Simulation summary

| compound | symmetry | method | remark | energy of mixing from BiOBr and BiOCl in the P4/nmm structure [meV/atom] |
|---|---|---|---|---|
| Bi2O2BrCl | Imma | DFT (LDA) | doubtful: it includes the strain energy of another functional's geometry | 5.272 |